Computed values

AuAg2Sb4 (space group C2/m) by PBEsol+D3(BJ) -> electronic DOS in a window of about ±0.2 eV centered on the Fermi energy 0.394 states/eV per atom
Cu3BiS4 (space group P-43m) by HSE -> electronic DOS in a window of about ±0.2 eV centered on the Fermi energy 0.237 states/eV per atom
Ta2W5 (space group C2/m), +2% biaxial strain in the (001) plane by GGA-PBEsol -> electronic DOS in a window of about ±0.2 eV centered on the Fermi energy 0.417 states/eV per atom, strain energy per atom 18.93 meV/atom, average in-plane normal stress (+ tensile, − compressive) 9.227 GPa
Cr2MoVN4 (space group P-6m2), -2.25% biaxial strain in the (0001) plane, other dimensions held by optB86b-vdW -> electronic DOS in a window of about ±0.2 eV centered on the Fermi energy 0.480 states/eV per atom
LiCu3 (space group Pm-3m), on the lattice of AuCu3 by rev-vdW-DF2 -> electronic DOS in a window of about ±0.2 eV centered on the Fermi energy 0.334 states/eV per atom, Hill-averaged shear modulus GH 25.84 GPa, E_Hill 66.84 GPa, elastic modulus C11 72.17 GPa, elastic modulus C12 44.79 GPa, elastic modulus C44 39.48 GPa
HfZrN2 (space group R-3m) by LDA -> electronic DOS in a window of about ±0.2 eV centered on the Fermi energy 0.317 states/eV per atom, average Fermi velocity 8.338 10⁵ m/s
LiNiGa6 (space group P4/mmm) by LDA (VWN) -> electronic DOS in a window of about ±0.2 eV centered on the Fermi energy 0.314 states/eV per atom
La4AsTe3 (space group R-3m) by r²SCAN (remark: doubtful: the k-mesh, or the interpolation on it, may be too coarse) -> electronic DOS in a window of about ±0.2 eV centered on the Fermi energy 0.518 states/eV per atom
Ti4TaC5 (space group I4/m) by r²SCAN -> electronic DOS in a window of about ±0.2 eV centered on the Fermi energy 0.199 states/eV per atom
Rh5Al3 (space group Cmmm), +1% biaxial strain in the (001) plane by LDA -> electronic DOS in a window of about ±0.2 eV centered on the Fermi energy 0.665 states/eV per atom
PdCo3 (space group P-6m2) by MS2 -> electronic DOS in a window of about ±0.2 eV centered on the Fermi energy 0.603 states/eV per atom, average Fermi velocity 4.423 10⁵ m/s, spin polarization around the Fermi energy -45.71 %, largest local spin magnetic moment μ_spin 1.889 Bohr magnetons
LiOsI6 (space group R-3m), at 1 GPa by r²SCAN -> electronic DOS in a window of about ±0.2 eV centered on the Fermi energy 0.593 states/eV per atom, spin polarization around the Fermi energy -75.37 %, largest local spin magnetic moment μ_spin 1.703 Bohr magnetons